Calculated properties

## nickel occupying aluminum sites at a Σ7 (321)/[-111] symmetrical tilt boundary in RuAl with the CsCl structure, 1.0 solute atoms/nm²
LAK + Landauer transport results
remark: the same calculation in r2SCAN missed its lab check on pure metals' clean boundaries; may not be converged
solute-induced increase in specific grain boundary resistance: 0.040 fΩ m²
specific resistance: 1.22 fΩ m²
⟨R⟩, average electron reflection probability: 62.5 %
area-normalized Landauer conductance: 0.5114 ×10¹⁵ S/m²

## Sc-decorated bcc Mo Σ11(332)[1-10] symmetric tilt GB, substitutional solute on the Mo site, 4.3 atoms nm⁻²
LAK + Landauer transport results
remark: the same calculation in r2SCAN missed its lab check on pure metals' clean boundaries; may not be converged
solute-induced increase in specific grain boundary resistance: 0.023 fΩ m²
specific resistance: 0.980 fΩ m²
⟨R⟩, average electron reflection probability: 53.1 %
area-normalized Landauer conductance: 0.5419 ×10¹⁵ S/m²

## W at the Σ3 (111)[1-10] symmetric tilt grain boundary (coherent twin) in fcc Rh, substituting for Rh, 5.33 solute atoms per nm²
PBEsol + Landauer transport results
remark: the same calculation in r2SCAN missed its lab check on pure metals' clean boundaries; may not be converged
solute-induced increase in specific grain boundary resistance: 0.248 fΩ m²
specific resistance: 0.326 fΩ m²
⟨R⟩, average electron reflection probability: 41.8 %
area-normalized Landauer conductance: 1.282 ×10¹⁵ S/m²

## Ru_Co substitutional defect at the Σ3 (112)/[1-10] symmetric tilt GB in fluorite CoSi2, 2.89 solute atoms/nm²
PBEsol + Landauer transport results
remark: the same calculation in r2SCAN missed its lab check on pure metals' clean boundaries; may not be converged
solute-induced increase in specific grain boundary resistance: 0.14 fΩ m²
specific resistance: 1.74 fΩ m²
⟨R⟩, average electron reflection probability: 58.7 %
area-normalized Landauer conductance: 0.3376 ×10¹⁵ S/m²

## Zn at a (11-21)[1-100] STGB in hcp Ru, substitutional solute on the Ru site, 1.19 atoms nm⁻²
LAK + Landauer transport results
remark: the same calculation in r2SCAN missed its lab check on pure metals' clean boundaries; may not be converged
solute-induced increase in specific grain boundary resistance: 0.089 fΩ m²
specific resistance: 0.487 fΩ m²
⟨R⟩, average electron reflection probability: 43.3 %
area-normalized Landauer conductance: 0.8894 ×10¹⁵ S/m²

## H at the Σ11 (332)[1-10] symmetric tilt grain boundary in fcc Cu, interstitial, 3.34 solute atoms per nm²
PBEsol + Landauer transport results
remark: the same calculation in r2SCAN missed its lab check on pure metals' clean boundaries; may not be converged
solute-induced increase in specific grain boundary resistance: 0.065 fΩ m²
specific resistance: 0.246 fΩ m²
⟨R⟩, average electron reflection probability: 21.7 %
area-normalized Landauer conductance: 0.8796 ×10¹⁵ S/m²

## Ta substituting for Al at the Σ5 (310)[001] symmetric tilt grain boundary in θ-CuAl2, 1.1 solute atoms/nm²
r2SCAN + Landauer transport results
remark: this method missed its lab check on pure metals' clean boundaries; may include another fault beside the boundary; may not be converged
solute-induced increase in specific grain boundary resistance: 0.194 fΩ m²
specific resistance: 0.696 fΩ m²
⟨R⟩, average electron reflection probability: 39.2 %
area-normalized Landauer conductance: 0.5630 ×10¹⁵ S/m²

## H at the Σ3 (112)[1-10] symmetric tilt grain boundary in fcc Ir, interstitial, 1.38 solute atoms per nm²
r2SCAN + Landauer transport results
remark: this method missed its lab check on pure metals' clean boundaries; may not be converged
solute-induced increase in specific grain boundary resistance: -0.013 fΩ m²
specific resistance: 0.561 fΩ m²
⟨R⟩, average electron reflection probability: 52.8 %
area-normalized Landauer conductance: 0.9408 ×10¹⁵ S/m²

## C at the Σ3 symmetric tilt GB (coherent twin, plane (112), axis [1-10]) in bcc W, interstitially segregated, 2.71 solute atoms per square nanometre
LAK + Landauer transport results
remark: the same calculation in r2SCAN missed its lab check on pure metals' clean boundaries; may not be converged
solute-induced increase in specific grain boundary resistance: 0.28 fΩ m²
specific resistance: 1.38 fΩ m²
⟨R⟩, average electron reflection probability: 50.3 %
area-normalized Landauer conductance: 0.3636 ×10¹⁵ S/m²

## Ni substituting for Ti at the (113) twin boundary in C54 TiSi2, 2.79 solute atoms per nm², with a the shortest axis and c the longest
r2SCAN + Landauer transport results
remark: this method missed its lab check on pure metals' clean boundaries; the solute changed the boundary's structure; may not be converged
solute-induced increase in specific grain boundary resistance: 0.050 fΩ m²
specific resistance: 1.72 fΩ m²
⟨R⟩, average electron reflection probability: 50.9 %
area-normalized Landauer conductance: 0.2951 ×10¹⁵ S/m²

## Co_Ni at the Σ5(210)[001] STGB in NiAl (CsCl structure), 2.73 solute atoms/nm²
PBEsol + Landauer transport results
remark: the same calculation in r2SCAN missed its lab check on pure metals' clean boundaries; the solute hardly binds there; the solute's site lies off the boundary plane; what a magnetic solute adds depends strongly on the functional; the functionals differ on the solute's moment; may not be converged; its magnetic state is unsure
solute-induced increase in specific grain boundary resistance: 0.132 fΩ m²
specific resistance: 0.915 fΩ m²
⟨R⟩, average electron reflection probability: 48.3 %
area-normalized Landauer conductance: 0.5283 ×10¹⁵ S/m²

## Σ5 (310)[001] symmetric tilt grain boundary of Cu3Au-type Al3Sc with substitutional Co on Al sites, 1.89 solute atoms/nm²
r2SCAN + Landauer transport results
remark: this method missed its lab check on pure metals' clean boundaries; may not be converged
solute-induced increase in specific grain boundary resistance: 0.080 fΩ m²
specific resistance: 1.87 fΩ m²
⟨R⟩, average electron reflection probability: 52.0 %
area-normalized Landauer conductance: 0.2774 ×10¹⁵ S/m²